DFT results

Compound & Space group & Method & Remark & E$_{form}$ [eV atom⁻¹] \\
\hline
RhZrSc$_{4}$ & P4/mmm, #123 & AM05 & doubtful: it includes the strain energy of another functional's geometry & -0.3 \\